glassy InGaZnO4, Ga atom (bonded to 4 O and 1 H; to 4 O without the defect; 2.14 Å from the defect) at interstitial H (charge -1; as H on metal; nearest metals In at 1.9 Å, Zn at 2.1 Å, Ga at 2.1 Å, Zn at 2.3 Å and In at 3.1 Å) by r2SCAN (remark: not checked against measurements; a learned potential made the glass; usually not the lowest form at this charge; without the cell's charged background, about 0.2 eV higher per unit of positive charge; with the core hole its sign may differ) -> initial-state Ga 1s binding-energy shift (relative to its element's mean in the defect-free film) 0.00 eV, initial-state Ga 1s binding-energy shift (relative to the same atom without the defect) -0.15 eV